Simulation summary

We ran r2SCAN on La2In5Ga (space group Amm2) and found that its formation energy is -0.58 eV/atom.
When PaSc3Ru3 (space group R3m) is calculated with r2SCAN, the formation energy is -0.61 eV/atom.
When Eu6IO12 (space group R-3) is calculated with r2SCAN, the formation energy is -2.66 eV/atom.
We ran r2SCAN on TaCoNiZn (space group F-43m) and found that its formation energy is -0.24 eV/atom.
When NiCu5 (space group C2/m) is calculated with r2SCAN, the formation energy is 0.02 eV/atom.
When CsSnI2Cl (space group Cm) is calculated with r2SCAN+rVV10, the formation energy is -1.25 eV/atom.
We ran r2SCAN on Hf3Ni7 (space group P-1) and found that its formation energy is -0.46 eV/atom.
When La6InGa2 (space group Immm) is calculated with r2SCAN, the formation energy is -0.47 eV/atom.
We ran r2SCAN on La2Ir9B6 (space group P6/mmm) and found that its formation energy is -0.66 eV/atom.
When Tl3Bi2ScTe6 (space group C2/m) is calculated with r2SCAN+rVV10, the formation energy is -0.59 eV/atom.
We ran r2SCAN on Ni2RhPdSi2 (space group P4mm) and found that its formation energy is -0.69 eV/atom.
When C14H18CuN4O14 (space group P-1) is calculated with r2SCAN+rVV10, the formation energy is -0.48 eV/atom.
When Y5Cu2Te2 (space group Cmce) is calculated with r2SCAN+rVV10, the formation energy is -0.80 eV/atom.
We ran r2SCAN on BaSrSn (space group Pnma) and found that its formation energy is -0.79 eV/atom.
When PdPtCuZn (space group F-43m) is calculated with r2SCAN, the formation energy is -0.43 eV/atom.
We ran r2SCAN+rVV10 on Ag3AuCl8 (space group C2/m) and found that its formation energy is -0.56 eV/atom.